First-principles data

According to GGA-PBEsol, tetragonal AlBN2 [#115] has an atomic volume of 8 Å³ per atom.

According to r2SCAN meta-GGA, In4PAs2Sb [P-4m2] (remark: doubtful) has a frequency of the lowest Γ-point optical mode (negative values denote imaginary frequencies) of 40.31 cm⁻¹.

At the GW (G0W0@r²SCAN) level, monoclinic Sr2As2O2Te2Se [#12] shows a theoretical VBM–CBM gap of 1.3 eV.

At the HSE06 hybrid DFT level, trigonal In3BP3Sb [#156] shows an electronic density of states near the Fermi level (within about 0.2 eV) of 0.081 states/eV per atom.

According to r²SCAN+rVV10+SOC, monoclinic InGa2Al2Sb5 (indium gallium aluminum antimonide) [#8] has a hole conductivity effective mass (directional harmonic mean) of 0.092 m₀.

According to DFT-LDA, cubic MgY3O (magnesium yttrium oxide) [#221] has an atomic volume of 21 Å³ per atom.

According to GGA-PBEsol, CaZn4Se5 [I-4m2] (remark: without LO-TO splitting) has a highest optical phonon frequency at Γ of 282 cm⁻¹.

According to MACE-MPA-0 (machine-learned potential), BaSrCa2O4 [Cmmm] has a Hill shear modulus of 55.33 GPa, a Hill Young's modulus E_H of 136.8 GPa, a highest zone-center phonon frequency of the computed cell of 462.7 cm⁻¹, a Poisson's ratio ν_H in the Hill approximation of 0.236, an isotropic aggregate V_P of 5.989 km s⁻¹ and an aggregate shear-wave velocity V_S of 3.521 km s⁻¹.

According to optB88-vdW, rhombohedral Sb (+1.12% shear strain between [1-100] and [0001]) has a frequency of the lowest Γ-point optical mode (negative values denote imaginary frequencies) of 104.7 cm⁻¹.

According to r²SCAN+D3(BJ), orthorhombic Sr2Ag2AsPO8 [#38] has a mean high-frequency relative permittivity of 3.308 and a polarization-averaged long-wavelength refractive index of 1.819.

At the GGA-PBEsol level, La3As2Bi [P-3m1] shows an electronic density of states near the Fermi level (within about 0.2 eV) of 0.232 states/eV per atom.

At the mBEEF level, SnGe [F-43m] (-0.75% biaxial strain in the (110) plane) shows a theoretical VBM–CBM gap of 0.0 eV.